* NaLaZr2O6 [C2/c]: MACE-MPA-0 (machine-learned potential) shear modulus (Hill average) 27.35 GPa, Young's modulus (Hill average) 71.46 GPa, energy relative to the R3 structure 80.13 meV/atom, Poisson's ratio (Hill average) 0.306, longitudinal speed of sound in a polycrystal 4.844 km/s, transverse speed of sound in a polycrystal 2.560 km/s
* orthorhombic YSc₂GaN₄ [Pmmm, #47]: PET-OMat-S (machine-learned potential) shear modulus (Hill average) 104.1 GPa, Young's modulus (Hill average) 261.3 GPa, Poisson's ratio (Hill average) 0.255, longitudinal speed of sound in a polycrystal 7.744 km/s, transverse speed of sound in a polycrystal 4.441 km/s, elastic Debye temperature 641.9 K
* trigonal CdBi₂O₆ [P-31m, #162]: r2SCAN meta-GGA shear modulus (Hill average) 39.80 GPa, Young's modulus (Hill average) 106.3 GPa, elastic constant C11 213.4 GPa, elastic constant C12 124.4 GPa, elastic constant C13 69.52 GPa
* orthorhombic La₂Co₂PbGe₃Si₂ [Iba2, #45]: MACE-MPA-0 (machine-learned potential) shear modulus (Hill average) 41.59 GPa, Young's modulus (Hill average) 108.0 GPa, highest zone-centre vibration of the computed cell 326.6 cm⁻¹, energy relative to the C2 order -2.381 meV/atom, Poisson's ratio (Hill average) 0.298, longitudinal speed of sound in a polycrystal 4.402 km/s
* hexagonal Y₃Ni₂MnAl₃ [P-62m, #189]: SevenNet-0 (machine-learned potential) shear modulus (Hill average) 21.97 GPa, Young's modulus (Hill average) 60.20 GPa, elastic constant C11 98.44 GPa, elastic constant C12 57.20 GPa, elastic constant C13 72.62 GPa, elastic constant C33 96.06 GPa
* trigonal HgB₂C₈N₈ [P-3m1, #164]: PET-MAD-S 1.6+D3(BJ) (machine-learned potential) shear modulus (Hill average) 5.55 GPa, Young's modulus (Hill average) 14.51 GPa, elastic constant C11 24.54 GPa, elastic constant C12 9.80 GPa, elastic constant C13 5.59 GPa, elastic constant C33 22.46 GPa
* monoclinic Sc₆SiTe₄S [C2/m, #12]: PET-MAD-S 1.6 (machine-learned potential) shear modulus (Hill average) 36.93 GPa, Young's modulus (Hill average) 92.18 GPa, Poisson's ratio (Hill average) 0.248, longitudinal speed of sound in a polycrystal 4.722 km/s, transverse speed of sound in a polycrystal 2.734 km/s, elastic Debye temperature 315.2 K
* rhombohedral InGa₃Sb₂As₂ [R3m, #160], at 8 GPa: optPBE-vdW shear modulus (Hill average) 28.55 GPa, Young's modulus (Hill average) 76.70 GPa, elastic constant C11 125.2 GPa, elastic constant C12 63.29 GPa, elastic constant C13 54.50 GPa, elastic constant C33 139.6 GPa
* AgLi2PSe4 [I-42m]: PET-MAD-S 1.6+D3(BJ) (machine-learned potential) shear modulus (Hill average) 13.31 GPa, Young's modulus (Hill average) 35.76 GPa, elastic constant C11 55.65 GPa, elastic constant C12 36.08 GPa, elastic constant C13 30.66 GPa, elastic constant C33 42.80 GPa
* orthorhombic Hf₂RuPt [Pmmm, #47]: SevenNet-0 (machine-learned potential) (remark: doubtful: it relaxed to a cell whose proportions differ from the given one's by over 8%) shear modulus (Hill average) 14.05 GPa, Young's modulus (Hill average) 41.15 GPa, highest zone-centre vibration of the computed cell 131.2 cm⁻¹, Poisson's ratio (Hill average) 0.465, longitudinal speed of sound in a polycrystal 3.710 km/s, transverse speed of sound in a polycrystal 0.955 km/s
* trigonal Ca₂PbI₆ [P-31m, #162]: PET-OMat-S+D3(BJ) (machine-learned potential) shear modulus (Hill average) 7.16 GPa, Young's modulus (Hill average) 18.26 GPa, elastic constant C11 29.01 GPa, elastic constant C12 8.48 GPa, elastic constant C13 8.09 GPa, elastic constant C33 17.91 GPa
* rhombohedral Cs₃Rb₂AuSbP [R3m, #160]: PET-OMAD-S (machine-learned potential) shear modulus (Hill average) 8.00 GPa, Young's modulus (Hill average) 20.71 GPa, elastic constant C11 29.25 GPa, elastic constant C12 14.81 GPa, elastic constant C13 5.28 GPa, elastic constant C33 41.71 GPa
* monoclinic Cu₂MnSiSSe₃ [Cm, #8], on the lattice of Cu2CdSiSSe3: r2SCAN meta-GGA shear modulus (Hill average) 27.05 GPa, Young's modulus (Hill average) 70.58 GPa, largest spin moment on one atom 4.395 μB, Poisson's ratio (Hill average) 0.304, longitudinal speed of sound in a polycrystal 4.566 km/s, transverse speed of sound in a polycrystal 2.420 km/s
* rhombohedral La₂CoCuO₆ [R-3, #148]: PET-OMat-S (machine-learned potential) shear modulus (Hill average) 57.60 GPa, Young's modulus (Hill average) 152.4 GPa, elastic constant C11 222.4 GPa, elastic constant C12 116.2 GPa, elastic constant C13 93.14 GPa, elastic constant C33 245.0 GPa
* monoclinic CuCaAlSe₃ [Cm, #8]: SevenNet-l3i5 (machine-learned potential) shear modulus (Hill average) 8.98 GPa, Young's modulus (Hill average) 25.41 GPa, Poisson's ratio (Hill average) 0.415, longitudinal speed of sound in a polycrystal 3.962 km/s, transverse speed of sound in a polycrystal 1.511 km/s, elastic Debye temperature 172.6 K
* triclinic Pb₄H₆Cl₁₀Si₄ [P-1, #2]: rVV10 shear modulus (Hill average) 4.81 GPa, Young's modulus (Hill average) 12.30 GPa, Poisson's ratio (Hill average) 0.279
* orthorhombic SrSnS₃ [Cmcm, #63]: PET-MAD-S 1.6 (machine-learned potential) shear modulus (Hill average) 33.42 GPa, Young's modulus (Hill average) 85.24 GPa, Poisson's ratio (Hill average) 0.275, longitudinal speed of sound in a polycrystal 4.985 km/s, transverse speed of sound in a polycrystal 2.776 km/s, elastic Debye temperature 322.8 K
* tetragonal Zr₂CrAg [P4/mmm, #123]: MACE-MPA-0 (machine-learned potential) (remark: doubtful: it relaxed to a cell whose proportions differ from the given one's by over 8%) shear modulus (Hill average) 33.47 GPa, Young's modulus (Hill average) 89.46 GPa, elastic constant C11 156.2 GPa, elastic constant C12 46.41 GPa, elastic constant C13 72.25 GPa, elastic constant C33 125.0 GPa
* trigonal BaPtTeS₆ [P-31m, #162]: PET-OMat-S (machine-learned potential) shear modulus (Hill average) 8.27 GPa, Young's modulus (Hill average) 23.02 GPa, highest zone-centre vibration of the computed cell 339.2 cm⁻¹, energy relative to the P312 order 63.97 meV/atom, Poisson's ratio (Hill average) 0.392, longitudinal speed of sound in a polycrystal 3.249 km/s
* hexagonal MgBi₂N [P6₃/mmc, #194]: SevenNet-0 (machine-learned potential) shear modulus (Hill average) 17.93 GPa, Young's modulus (Hill average) 48.81 GPa, elastic constant C11 83.62 GPa, elastic constant C12 49.39 GPa, elastic constant C13 39.25 GPa, elastic constant C33 103.2 GPa
* Ac2SiCl2 [P-3m1]: rev-vdW-DF2 shear modulus (Hill average) 24.16 GPa, Young's modulus (Hill average) 62.09 GPa, elastic constant C11 84.36 GPa, elastic constant C12 36.74 GPa, elastic constant C13 37.17 GPa
* monoclinic MnFe₈Pt₃ [P2/m, #10]: DFT (PBEsol) (remark: not the ground state; doubtful: the cells may differ in a second way, such as a distortion that only some of them made, so their differences needn't come from the stated change) shear modulus (Hill average) 49.79 GPa, Young's modulus (Hill average) 135.1 GPa
* LuCoF5 [C2/c]: PET-OMat-S (machine-learned potential) shear modulus (Hill average) 36.16 GPa, Young's modulus (Hill average) 96.05 GPa, Poisson's ratio (Hill average) 0.328, longitudinal speed of sound in a polycrystal 5.099 km/s, transverse speed of sound in a polycrystal 2.579 km/s, elastic Debye temperature 354.2 K
* tetragonal IrPtCu₃Al₅ [P4mm, #99]: MACE-MPA-0 (machine-learned potential) shear modulus (Hill average) 32.98 GPa, Young's modulus (Hill average) 92.35 GPa, elastic constant C11 160.1 GPa, elastic constant C12 146.2 GPa, elastic constant C13 152.8 GPa, elastic constant C33 177.1 GPa